DFT results

| crystal | space group | method | volume [Å³ per atom] |
|---|---|---|---|
| Na₂UTe₂O₁₀ | C2/m | r2SCAN | 13.9 |
| NaZrTe₂ | R3̄m | r2SCAN | 28.2 |